Relaxed structures from a DFT study of BHOC(CH3)(CHC(CH3)(O)) adsorbed on Ir(100)

They can include metastable forms and reference structures, such as a clean host or a free molecule. Learned potentials proposed many of the starting structures, and made any amorphous part.

A slab (BC5H8Ir80O2), relaxed in rev-vdW-DF2 with the first 48 atoms held:
96
Lattice="10.9144 0 0 0 10.9144 0 0 0 25" pbc="T T F"
Ir 0 0 6
Ir 2.729 0 6
Ir 5.457 0 6
Ir 8.186 0 6
Ir 0 2.729 6
Ir 2.729 2.729 6
Ir 5.457 2.729 6
Ir 8.186 2.729 6
Ir 0 5.457 6
Ir 2.729 5.457 6
Ir 5.457 5.457 6
Ir 8.186 5.457 6
Ir 0 8.186 6
Ir 2.729 8.186 6
Ir 5.457 8.186 6
Ir 8.186 8.186 6
Ir 1.364 1.364 7.929
Ir 4.093 1.364 7.929
Ir 6.822 1.364 7.929
Ir 9.55 1.364 7.929
Ir 1.364 4.093 7.929
Ir 4.093 4.093 7.929
Ir 6.822 4.093 7.929
Ir 9.55 4.093 7.929
Ir 1.364 6.822 7.929
Ir 4.093 6.822 7.929
Ir 6.822 6.822 7.929
Ir 9.55 6.822 7.929
Ir 1.364 9.55 7.929
Ir 4.093 9.55 7.929
Ir 6.822 9.55 7.929
Ir 9.55 9.55 7.929
Ir 0 0 9.859
Ir 2.729 0 9.859
Ir 5.457 0 9.859
Ir 8.186 0 9.859
Ir 0 2.729 9.859
Ir 2.729 2.729 9.859
Ir 5.457 2.729 9.859
Ir 8.186 2.729 9.859
Ir 0 5.457 9.859
Ir 2.729 5.457 9.859
Ir 5.457 5.457 9.859
Ir 8.186 5.457 9.859
Ir 0 8.186 9.859
Ir 2.729 8.186 9.859
Ir 5.457 8.186 9.859
Ir 8.186 8.186 9.859
Ir 1.371 1.361 11.843
Ir 4.086 1.364 11.838
Ir 6.826 1.364 11.808
Ir 9.549 1.351 11.826
Ir 1.388 4.087 11.839
Ir 4.076 4.073 11.846
Ir 6.819 4.099 11.807
Ir 9.542 4.106 11.807
Ir 1.364 6.819 11.805
Ir 4.098 6.82 11.806
Ir 6.818 6.824 11.807
Ir 9.545 6.823 11.809
Ir 6.82 9.546 11.807
Ir 9.554 9.548 11.825
Ir 1.358 9.552 11.834
Ir 4.076 9.566 11.832
Ir 5.492 2.737 13.633
Ir 8.178 2.735 13.636
Ir 10.88 2.741 13.637
Ir 2.732 5.487 13.643
Ir 5.459 5.461 13.636
Ir 8.179 5.464 13.633
Ir 10.911 5.47 13.629
Ir 2.733 8.163 13.63
Ir 5.459 8.184 13.635
Ir 8.181 8.183 13.633
Ir 10.911 8.164 13.634
Ir 5.49 10.911 13.633
Ir 8.174 10.905 13.635
Ir 10.898 0.012 13.712
Ir 2.72 2.751 13.735
Ir 2.782 10.876 13.766
O 2.629 2.211 15.679
B 10.697 2.626 15.702
C 0.249 0.197 15.821
C 2.814 0.88 15.811
C 1.713 10.848 15.755
H 1.976 9.853 16.13
H 4.916 1.027 16.261
H 10.651 9.045 16.272
O 10.832 1.456 16.375
H 10.504 3.611 16.368
H 9.315 10.208 16.488
C 10.397 10.062 16.61
C 4.017 0.524 16.653
H 4.192 10.355 16.689
H 3.839 0.897 17.677
H 10.65 10.163 17.68

A slab (BC5H8Ir80O2), relaxed in rev-vdW-DF2 with the first 48 atoms held:
96
Lattice="10.9144 0 0 0 10.9144 0 0 0 25" pbc="T T F"
Ir 0 0 6
Ir 2.729 0 6
Ir 5.457 0 6
Ir 8.186 0 6
Ir 0 2.729 6
Ir 2.729 2.729 6
Ir 5.457 2.729 6
Ir 8.186 2.729 6
Ir 0 5.457 6
Ir 2.729 5.457 6
Ir 5.457 5.457 6
Ir 8.186 5.457 6
Ir 0 8.186 6
Ir 2.729 8.186 6
Ir 5.457 8.186 6
Ir 8.186 8.186 6
Ir 1.364 1.364 7.929
Ir 4.093 1.364 7.929
Ir 6.822 1.364 7.929
Ir 9.55 1.364 7.929
Ir 1.364 4.093 7.929
Ir 4.093 4.093 7.929
Ir 6.822 4.093 7.929
Ir 9.55 4.093 7.929
Ir 1.364 6.822 7.929
Ir 4.093 6.822 7.929
Ir 6.822 6.822 7.929
Ir 9.55 6.822 7.929
Ir 1.364 9.55 7.929
Ir 4.093 9.55 7.929
Ir 6.822 9.55 7.929
Ir 9.55 9.55 7.929
Ir 0 0 9.859
Ir 2.729 0 9.859
Ir 5.457 0 9.859
Ir 8.186 0 9.859
Ir 0 2.729 9.859
Ir 2.729 2.729 9.859
Ir 5.457 2.729 9.859
Ir 8.186 2.729 9.859
Ir 0 5.457 9.859
Ir 2.729 5.457 9.859
Ir 5.457 5.457 9.859
Ir 8.186 5.457 9.859
Ir 0 8.186 9.859
Ir 2.729 8.186 9.859
Ir 5.457 8.186 9.859
Ir 8.186 8.186 9.859
Ir 1.364 1.36 11.804
Ir 4.106 1.371 11.839
Ir 6.83 1.372 11.833
Ir 9.542 1.364 11.831
Ir 1.363 4.099 11.804
Ir 4.096 4.083 11.825
Ir 6.821 4.094 11.837
Ir 9.535 4.08 11.828
Ir 1.365 6.82 11.817
Ir 4.087 6.825 11.811
Ir 6.818 6.817 11.811
Ir 9.567 6.811 11.805
Ir 1.362 9.546 11.814
Ir 4.093 9.559 11.827
Ir 6.814 9.555 11.828
Ir 9.55 9.555 11.828
Ir 0.02 2.729 13.633
Ir 2.686 2.727 13.634
Ir 0.004 5.455 13.637
Ir 2.725 5.46 13.639
Ir 5.444 5.485 13.63
Ir 8.197 5.468 13.627
Ir 0.003 8.18 13.638
Ir 2.726 8.187 13.638
Ir 5.455 8.174 13.645
Ir 8.175 8.178 13.649
Ir 0.016 10.911 13.642
Ir 2.705 10.909 13.643
Ir 5.466 0.002 13.689
Ir 8.283 2.725 13.704
Ir 5.346 2.759 13.737
Ir 8.189 10.889 13.701
O 6.815 2.798 15.297
B 7.568 8.343 15.634
C 6.2 0.428 15.661
C 5.916 1.875 15.721
C 7.626 10.838 15.774
H 7.391 7.353 16.302
O 7.551 9.52 16.312
H 5.526 10.781 16.326
H 8.69 1.74 16.389
H 9.568 0.216 16.659
C 8.577 0.691 16.683
H 4.759 3.432 16.669
H 4.053 1.789 16.788
C 4.987 2.367 16.801
H 8.193 0.638 17.718
H 5.475 2.22 17.782

A slab (BC5H8Ir80O2), relaxed in rev-vdW-DF2 with the first 48 atoms held:
96
Lattice="10.9144 0 0 0 10.9144 0 0 0 25" pbc="T T F"
Ir 0 0 6
Ir 2.729 0 6
Ir 5.457 0 6
Ir 8.186 0 6
Ir 0 2.729 6
Ir 2.729 2.729 6
Ir 5.457 2.729 6
Ir 8.186 2.729 6
Ir 0 5.457 6
Ir 2.729 5.457 6
Ir 5.457 5.457 6
Ir 8.186 5.457 6
Ir 0 8.186 6
Ir 2.729 8.186 6
Ir 5.457 8.186 6
Ir 8.186 8.186 6
Ir 1.364 1.364 7.929
Ir 4.093 1.364 7.929
Ir 6.822 1.364 7.929
Ir 9.55 1.364 7.929
Ir 1.364 4.093 7.929
Ir 4.093 4.093 7.929
Ir 6.822 4.093 7.929
Ir 9.55 4.093 7.929
Ir 1.364 6.822 7.929
Ir 4.093 6.822 7.929
Ir 6.822 6.822 7.929
Ir 9.55 6.822 7.929
Ir 1.364 9.55 7.929
Ir 4.093 9.55 7.929
Ir 6.822 9.55 7.929
Ir 9.55 9.55 7.929
Ir 0 0 9.859
Ir 2.729 0 9.859
Ir 5.457 0 9.859
Ir 8.186 0 9.859
Ir 0 2.729 9.859
Ir 2.729 2.729 9.859
Ir 5.457 2.729 9.859
Ir 8.186 2.729 9.859
Ir 0 5.457 9.859
Ir 2.729 5.457 9.859
Ir 5.457 5.457 9.859
Ir 8.186 5.457 9.859
Ir 0 8.186 9.859
Ir 2.729 8.186 9.859
Ir 5.457 8.186 9.859
Ir 8.186 8.186 9.859
Ir 1.357 1.362 11.819
Ir 4.097 1.375 11.812
Ir 6.821 1.365 11.813
Ir 9.552 1.361 11.816
Ir 1.364 4.084 11.805
Ir 4.108 4.104 11.832
Ir 6.803 4.112 11.842
Ir 9.541 4.083 11.799
Ir 1.365 6.826 11.817
Ir 4.103 6.824 11.839
Ir 6.816 6.822 11.834
Ir 9.55 6.822 11.801
Ir 1.36 9.548 11.825
Ir 6.801 9.534 11.834
Ir 4.085 9.553 11.832
Ir 9.549 9.554 11.811
Ir 5.46 0.026 13.636
Ir 8.185 0.001 13.636
Ir 2.724 2.727 13.634
Ir 5.457 2.71 13.643
Ir 8.186 2.725 13.638
Ir 10.909 2.734 13.633
Ir 2.688 5.433 13.621
Ir 8.221 5.45 13.63
Ir 10.903 5.452 13.625
Ir 8.217 8.189 13.632
Ir 10.903 8.177 13.633
Ir 10.904 10.912 13.646
Ir 5.448 5.437 13.724
Ir 2.725 8.17 13.689
Ir 2.714 10.907 13.675
Ir 5.503 8.233 13.775
O 5.242 5.96 15.664
B 2.33 10.586 15.695
C 5.546 7.266 15.822
C 3.06 8.211 15.789
C 4.554 8.318 15.779
H 2.854 6.083 16.197
H 7.634 6.911 16.223
H 4.903 9.258 16.221
H 1.969 0.6 16.377
O 2.519 9.408 16.355
H 1.371 7.054 16.465
C 2.465 7.047 16.558
C 6.798 7.499 16.634
H 7.08 8.559 16.669
H 2.732 7.15 17.625
H 6.607 7.143 17.662

A slab (BC5H8Ir80O2), relaxed in rev-vdW-DF2 with the first 48 atoms held:
96
Lattice="10.9144 0 0 0 10.9144 0 0 0 25" pbc="T T F"
Ir 0 0 6
Ir 2.729 0 6
Ir 5.457 0 6
Ir 8.186 0 6
Ir 0 2.729 6
Ir 2.729 2.729 6
Ir 5.457 2.729 6
Ir 8.186 2.729 6
Ir 0 5.457 6
Ir 2.729 5.457 6
Ir 5.457 5.457 6
Ir 8.186 5.457 6
Ir 0 8.186 6
Ir 2.729 8.186 6
Ir 5.457 8.186 6
Ir 8.186 8.186 6
Ir 1.364 1.364 7.929
Ir 4.093 1.364 7.929
Ir 6.822 1.364 7.929
Ir 9.55 1.364 7.929
Ir 1.364 4.093 7.929
Ir 4.093 4.093 7.929
Ir 6.822 4.093 7.929
Ir 9.55 4.093 7.929
Ir 1.364 6.822 7.929
Ir 4.093 6.822 7.929
Ir 6.822 6.822 7.929
Ir 9.55 6.822 7.929
Ir 1.364 9.55 7.929
Ir 4.093 9.55 7.929
Ir 6.822 9.55 7.929
Ir 9.55 9.55 7.929
Ir 0 0 9.859
Ir 2.729 0 9.859
Ir 5.457 0 9.859
Ir 8.186 0 9.859
Ir 0 2.729 9.859
Ir 2.729 2.729 9.859
Ir 5.457 2.729 9.859
Ir 8.186 2.729 9.859
Ir 0 5.457 9.859
Ir 2.729 5.457 9.859
Ir 5.457 5.457 9.859
Ir 8.186 5.457 9.859
Ir 0 8.186 9.859
Ir 2.729 8.186 9.859
Ir 5.457 8.186 9.859
Ir 8.186 8.186 9.859
Ir 1.379 1.351 11.828
Ir 4.094 1.365 11.837
Ir 6.819 1.354 11.825
Ir 9.551 1.37 11.804
Ir 1.347 4.082 11.805
Ir 4.097 4.089 11.811
Ir 6.827 4.097 11.811
Ir 9.55 4.092 11.817
Ir 1.364 6.826 11.828
Ir 4.101 6.827 11.828
Ir 6.822 6.83 11.827
Ir 9.553 6.817 11.815
Ir 1.372 9.55 11.831
Ir 9.55 9.546 11.804
Ir 4.084 9.558 11.832
Ir 6.808 9.556 11.839
Ir 10.894 0.001 13.633
Ir 2.717 2.74 13.627
Ir 8.19 2.732 13.639
Ir 10.911 2.727 13.637
Ir 5.471 2.757 13.63
Ir 2.74 5.449 13.649
Ir 5.46 5.445 13.645
Ir 8.188 5.458 13.638
Ir 10.912 5.451 13.638
Ir 8.21 8.18 13.643
Ir 10.899 8.182 13.642
Ir 8.228 10.913 13.634
Ir 5.568 0.03 13.737
Ir 2.726 8.161 13.702
Ir 5.448 8.188 13.688
Ir 2.631 10.911 13.704
O 4.098 0.071 15.297
B 3.357 5.615 15.632
C 4.719 8.617 15.661
C 4.999 10.065 15.721
C 3.293 8.11 15.774
H 3.536 4.626 16.3
O 3.37 6.792 16.311
H 5.395 8.057 16.324
H 2.23 9.925 16.395
H 6.155 0.711 16.667
H 1.352 8.4 16.662
C 2.343 8.875 16.685
H 6.863 9.984 16.789
C 5.927 10.561 16.8
H 2.727 8.819 17.72
H 5.441 10.415 17.782

A slab (BC5H8Ir80O2), relaxed in rev-vdW-DF2 with the first 48 atoms held:
96
Lattice="10.9144 0 0 0 10.9144 0 0 0 25" pbc="T T F"
Ir 0 0 6
Ir 2.729 0 6
Ir 5.457 0 6
Ir 8.186 0 6
Ir 0 2.729 6
Ir 2.729 2.729 6
Ir 5.457 2.729 6
Ir 8.186 2.729 6
Ir 0 5.457 6
Ir 2.729 5.457 6
Ir 5.457 5.457 6
Ir 8.186 5.457 6
Ir 0 8.186 6
Ir 2.729 8.186 6
Ir 5.457 8.186 6
Ir 8.186 8.186 6
Ir 1.364 1.364 7.929
Ir 4.093 1.364 7.929
Ir 6.822 1.364 7.929
Ir 9.55 1.364 7.929
Ir 1.364 4.093 7.929
Ir 4.093 4.093 7.929
Ir 6.822 4.093 7.929
Ir 9.55 4.093 7.929
Ir 1.364 6.822 7.929
Ir 4.093 6.822 7.929
Ir 6.822 6.822 7.929
Ir 9.55 6.822 7.929
Ir 1.364 9.55 7.929
Ir 4.093 9.55 7.929
Ir 6.822 9.55 7.929
Ir 9.55 9.55 7.929
Ir 0 0 9.859
Ir 2.729 0 9.859
Ir 5.457 0 9.859
Ir 8.186 0 9.859
Ir 0 2.729 9.859
Ir 2.729 2.729 9.859
Ir 5.457 2.729 9.859
Ir 8.186 2.729 9.859
Ir 0 5.457 9.859
Ir 2.729 5.457 9.859
Ir 5.457 5.457 9.859
Ir 8.186 5.457 9.859
Ir 0 8.186 9.859
Ir 2.729 8.186 9.859
Ir 5.457 8.186 9.859
Ir 8.186 8.186 9.859
Ir 1.365 1.374 11.815
Ir 4.095 1.375 11.81
Ir 6.823 1.365 11.832
Ir 9.548 1.369 11.821
Ir 1.369 4.096 11.808
Ir 4.096 4.092 11.817
Ir 6.818 4.093 11.82
Ir 9.548 4.099 11.811
Ir 1.347 6.834 11.836
Ir 4.082 6.807 11.809
Ir 6.83 6.821 11.832
Ir 9.551 9.541 11.815
Ir 1.365 9.554 11.823
Ir 4.091 9.558 11.811
Ir 6.826 9.561 11.819
Ir 9.561 6.833 11.854
Ir 2.729 0.01 13.633
Ir 0.002 2.739 13.637
Ir 2.729 2.726 13.637
Ir 5.456 2.728 13.642
Ir 8.186 2.744 13.642
Ir 0.005 5.429 13.644
Ir 8.185 5.444 13.646
Ir 2.73 5.453 13.637
Ir 5.454 5.459 13.64
Ir 2.75 8.18 13.629
Ir 5.447 8.216 13.649
Ir 10.901 0.01 13.671
Ir 0.018 8.164 13.708
Ir 8.142 8.198 13.7
Ir 5.454 10.909 13.662
Ir 8.22 10.901 13.678
B 5.608 9.305 15.492
O 10.905 8.862 15.584
C 10.352 10.114 15.644
C 8.836 10.15 15.617
C 8.059 8.857 15.769
H 4.624 9.625 16.123
O 6.756 9.2 16.222
H 8.444 0.025 16.281
H 9.518 7.359 16.439
H 1.176 0.074 16.586
C 0.086 0.05 16.721
H 10.613 1.078 16.697
H 7.794 6.958 16.723
C 8.541 7.763 16.713
H 8.603 8.185 17.733
H 10.778 10.52 17.709
